First-principles data

Task: estimate the DFT (r2SCAN) result for BiCuO2 (P2_1/m).
Answer: density-of-states mass of the electrons 0.46 mₑ, density-of-states mass of the holes 3.72 mₑ, mean hole mass in r2SCAN 1.77 mₑ, electrons' least distance to the next band, among the states near their edge 1.48 eV, electron mass in the lightest direction 0.31 mₑ and electron mass in the heaviest direction 0.63 mₑ

Q: What does r²SCAN+rVV10 give for FHMg9O11Zn2 (R-3m)?
A: The density-of-states mass of the electrons is 0.40 mₑ, the density-of-states mass of the holes is 3.47 mₑ, the electrons' least distance to the next band, among the states near their edge is 0.12 eV, the electron mass in the lightest direction is 0.34 mₑ, the distance from the electrons' edge to the other spin's is 0.00 eV and the electrons' distance to the next band at their edge is 0.12 eV.

Task: estimate the r²SCAN, without spin-orbit coupling, at 300 K result for CuGaMg30O72V16 (P3).
Answer: density-of-states mass of the electrons 7.23 mₑ and density-of-states mass of the holes 22.03 mₑ

Q: What does r²SCAN+rVV10, without spin-orbit coupling, at 300 K give for GeK2Se3 (P2_1/c)?
A: The density-of-states mass of the electrons is 0.61 mₑ and the density-of-states mass of the holes is 3.23 mₑ.

Task: estimate the r²SCAN+rVV10 result for I2Na2SrTe (I4/mmm).
Answer: density-of-states mass of the electrons 0.93 mₑ, density-of-states mass of the holes 1.95 mₑ, electrons' least distance to the next band, among the states near their edge 0.39 eV, electron mass in the lightest direction 0.28 mₑ, distance from the electrons' edge to the other spin's 0.00 eV and electrons' distance to the next band at their edge 1.14 eV

Task: estimate the r²SCAN+rVV10 result for Cd2(OH)2ClF (Pmc21).
Answer: density-of-states mass of the electrons 0.37 mₑ, density-of-states mass of the holes 6.80 mₑ, electrons' least distance to the next band, among the states near their edge 1.60 eV, electron mass in the lightest direction 0.35 mₑ, electron mass in the heaviest direction 0.43 mₑ and distance from the electrons' edge to the other spin's 0.00 eV

Task: estimate the r²SCAN+rVV10 result for CsPrTeBr2 (Pnma).
Answer: density-of-states mass of the electrons 1.29 mₑ, density-of-states mass of the holes 2.68 mₑ, electrons' least distance to the next band, among the states near their edge 0.00 eV, electron mass in the lightest direction 0.38 mₑ, electron mass in the heaviest direction 7.28 mₑ and distance from the electrons' edge to the other spin's 0.00 eV

Q: What does r²SCAN+rVV10 give for Cl2Hg (P4_2/mnm)?
A: The density-of-states mass of the electrons is 0.38 mₑ, the density-of-states mass of the holes is 3.07 mₑ, the electrons' least distance to the next band, among the states near their edge is 1.54 eV, the electron mass in the lightest direction is 0.27 mₑ, the electron mass in the heaviest direction is 0.77 mₑ and the distance from the electrons' edge to the other spin's is 0.00 eV.

Task: estimate the r²SCAN+rVV10 result for AgC4N3 (Ima2).
Answer: density-of-states mass of the electrons 12.56 mₑ, density-of-states mass of the holes 6.17 mₑ, electrons' least distance to the next band, among the states near their edge 0.00 eV, electron mass in the lightest direction 3.37 mₑ, electron mass in the heaviest direction 19.38 mₑ and distance from the electrons' edge to the other spin's 0.00 eV

Q: What does r²SCAN+rVV10 give for MgSnO2(OH)2 (P21/c)?
A: The density-of-states mass of the electrons is 0.35 mₑ, the density-of-states mass of the holes is 7.33 mₑ, the electrons' least distance to the next band, among the states near their edge is 1.90 eV, the electron mass in the lightest direction is 0.31 mₑ, the electron mass in the heaviest direction is 0.39 mₑ and the distance from the electrons' edge to the other spin's is 0.00 eV.

Q: What does r²SCAN+rVV10 give for O24S2Se4Sn3 (P-1)?
A: The density-of-states mass of the electrons is 0.68 mₑ, the density-of-states mass of the holes is 10.59 mₑ, the electrons' least distance to the next band, among the states near their edge is 1.35 eV, the electron mass in the lightest direction is 0.61 mₑ, the electron mass in the heaviest direction is 0.91 mₑ and the distance from the electrons' edge to the other spin's is 0.00 eV.

Q: What does r²SCAN+rVV10 give for BrCl2In (P4_2/mnm)?
A: The density-of-states mass of the electrons is 0.41 mₑ, the density-of-states mass of the holes is 1.52 mₑ, the electrons' least distance to the next band, among the states near their edge is 0.44 eV, the electron mass in the lightest direction is 0.40 mₑ, the electron mass in the heaviest direction is 0.48 mₑ and the distance from the electrons' edge to the other spin's is 0.00 eV.

Q: What does r²SCAN+rVV10, without spin-orbit coupling, at 300 K give for Be4MgS3Se2 (Imm2)?
A: The density-of-states mass of the electrons is 0.79 mₑ and the density-of-states mass of the holes is 1.48 mₑ.

Task: estimate the r²SCAN+rVV10 result for B8CdHg3O24Sn4 (R-3).
Answer: density-of-states mass of the electrons 0.47 mₑ, density-of-states mass of the holes 3.11 mₑ, electrons' least distance to the next band, among the states near their edge 1.82 eV, electron mass in the lightest direction 0.40 mₑ, electron mass in the heaviest direction 0.66 mₑ and distance from the electrons' edge to the other spin's 0.00 eV

Q: What does r²SCAN+rVV10 give for C5Ca3Mn2N10 (C2/m)?
A: The density-of-states mass of the electrons is 2.31 mₑ, the density-of-states mass of the holes is 5.17 mₑ, the electrons' least distance to the next band, among the states near their edge is 0.10 eV, the electron mass in the lightest direction is 0.92 mₑ, the distance from the electrons' edge to the other spin's is 0.00 eV and the electrons' distance to the next band at their edge is 0.19 eV.

Q: What does r²SCAN+rVV10 give for AlGaO3 (Pna2_1)?
A: The density-of-states mass of the electrons is 0.34 mₑ, the density-of-states mass of the holes is 12.95 mₑ, the electrons' least distance to the next band, among the states near their edge is 2.14 eV, the electron mass in the lightest direction is 0.34 mₑ, the electron mass in the heaviest direction is 0.34 mₑ and the distance from the electrons' edge to the other spin's is 0.00 eV.

Task: estimate the a calculation of effective masses (r²SCAN on HSE06's structure, without spin-orbit coupling) result for α-Ge3N4.
Answer: density-of-states mass of the electrons 0.26 mₑ, density-of-states mass of the holes 5.96 mₑ, mean hole mass 1.48 mₑ, electrons' least distance to the next band, among the states near their edge 1.54 eV, electron mass in the lightest direction 0.26 mₑ and electron mass in the heaviest direction 0.27 mₑ

Q: What does a calculation of effective masses (r²SCAN on HSE06's structure, without spin-orbit coupling) give for Be7MgN16Si8 (P1)?
A: The density-of-states mass of the electrons is 0.85 mₑ, the density-of-states mass of the holes is 4.36 mₑ, the mean hole mass is 2.45 mₑ, the electrons' least distance to the next band, among the states near their edge is 0.17 eV, the electron mass in the lightest direction is 0.39 mₑ and the electron mass in the heaviest direction is 0.69 mₑ.

Q: What does r²SCAN, without spin-orbit coupling, at 300 K give for LiZnGa3As4 (P-42m)?
A: The density-of-states mass of the electrons is 0.06 mₑ and the density-of-states mass of the holes is 0.54 mₑ.

Q: What does r²SCAN+rVV10 give for K2Bi(BO3)(CO3) (R-3m)?
A: The density-of-states mass of the electrons is 1.24 mₑ, the density-of-states mass of the holes is 3.11 mₑ, the electrons' least distance to the next band, among the states near their edge is 0.37 eV, the electron mass in the lightest direction is 0.53 mₑ, the electron mass in the heaviest direction is 0.83 mₑ and the distance from the electrons' edge to the other spin's is 0.00 eV.

Q: What does r²SCAN+rVV10 give for As2GeO7 (P2_1/c)?
A: The density-of-states mass of the electrons is 0.48 mₑ, the density-of-states mass of the holes is 11.19 mₑ, the electrons' least distance to the next band, among the states near their edge is 0.96 eV, the electron mass in the lightest direction is 0.43 mₑ, the electron mass in the heaviest direction is 0.53 mₑ and the distance from the electrons' edge to the other spin's is 0.00 eV.

Task: estimate the r²SCAN+U, without spin-orbit coupling, at 300 K result for HfO6V4 (Pnma).
Answer: density-of-states mass of the electrons 10.70 mₑ and density-of-states mass of the holes 10.73 mₑ

Task: estimate the r²SCAN+rVV10, without spin-orbit coupling, at 300 K result for Ag2BeS2Se2Si (Pc).
Answer: density-of-states mass of the electrons 0.23 mₑ and density-of-states mass of the holes 1.30 mₑ

Q: What does a calculation of effective masses (r²SCAN on HSE06's structure, without spin-orbit coupling) give for BaCaHfO4 (Pnma)?
A: The density-of-states mass of the electrons is 0.61 mₑ, the density-of-states mass of the holes is 6.68 mₑ, the mean hole mass is 4.61 mₑ, the electrons' least distance to the next band, among the states near their edge is 0.00 eV, the electron mass in the lightest direction is 0.49 mₑ and the electron mass in the heaviest direction is 0.93 mₑ.